Calculated properties

clean (110) surface of tungsten, reaction HfCl4 → HfCl3* + Cl* at a full inhibitor layer of (dimethylamino)trimethylsilane (bound by SiMe3(NMe2) → SiC5H14N* + ½ H2; 2.0 per nm²), less one molecule per cell,, lateral cell area: 1.48 nm² by r2SCAN+rVV10 -> Bader charge of the reacting W atom at the transition state 0.09 e, Bader charge of the reacting Hf atom at the transition state 1.78 e, Bader charge of the reacting Cl atom at the transition state -0.69 e